Calculated properties

SiHMe3 adsorbed on fluorinated β-Ga2O3(010), with 2.9 terminal F and 8.7 bridging F per nm², coverage 0.73 per nm², reacted: split into SiC3H9 (on F) and H (on Ga), 1 Si-H bond opened / HSE06-D3//r2SCAN+rVV10 (remark: not checked against measurements; the surface is metastable, as it has a lower form; other products may be lower) / ΔE_ads, reactive, from the gas phase (exothermic < 0) -1.93 eV